Crystal  Space group  System  Theory  Result
Na3ErSb2Te6  C2/m  -  r2SCAN+rVV10  electron effective mass along a 0.27 m_0; effective mass of electrons along the crystallographic b axis 0.42 m_0; effective mass of electrons along the ab-plane normal 0.96 m_0
Cl1 Eu1 O3 Se1  No. 62  -  r2SCAN shifted to the HSE06 gap  refractive index at 589 nm for light polarized along a 1.91; refractive index nb at 589 nm 1.91; refractive index at 589 nm for light polarized along c 2.05
Ag1 Ca4 Pt3  No. 25  -  r²SCAN  imaginary part of the dielectric constant due to interband transitions at 3 eV 10; imaginary part of the dielectric constant due to interband transitions at 5 eV 4.8
P1 Se1 Zr1  No. 71  -  HSE06  theoretical E_gap 0.00 eV
F6 Lu1 Rh1  No. 225  -  r2SCAN shifted to the HSE06 gap  threshold energy for direct absorption of 10 per micrometer 6.67 eV; α at 589 nm (direct transitions only) 0.00 per μm; theoretical maximum power conversion efficiency of a 0.5 μm thick solar cell from direct absorption 0.0 %
BaRh2Al3  Cmcm  -  r²SCAN  average atomic basin volume of barium from Bader analysis 26.2 Å³; average atomic basin volume of rhodium from Bader analysis 29.0 Å³; average atomic basin volume of aluminum from Bader analysis 11.2 Å³
Bi1 La4 N1 Sn1  No. 63  119Sn Mössbauer spectroscopy  r2SCAN+rVV10  Sn isomer shift δ (vs. CaSnO3 or SnO2) 1.82 mm/s; quadrupolar splitting for Sn 0.34 mm/s; EFG tensor eigenvalue Vzz for Sn -3.83 ×10²¹ V/m²; EFG asymmetry parameter η at the Sn site 0.68
Ba4Ge2Te5Se3  P1  -  r2SCAN+rVV10  mean atomic volume 34.8 Å³/atom
Co1 F6 Li1  No. 2  -  r2SCAN+U  theoretical smallest direct gap 1.26 eV
benitoite-type BaTiGe3O9  -  -  r²SCAN  mean atomic volume 14.7 Å³/atom
B1 Pd6 Zn2  No. 225  -  r²SCAN  real part of the dielectric function at 633 nm -13; dielectric loss factor ε″ at 633 nm wavelength 28
Nb2FeNiSn2  I-42d  -  r²SCAN  dE_g/dP 2.8 meV/GPa; theoretical V(dE_g/dV) -0.47 eV; theoretical logarithmic volume derivative of the minimum direct bandgap -0.59 eV; bulk modulus −V(∂P/∂V) 164 GPa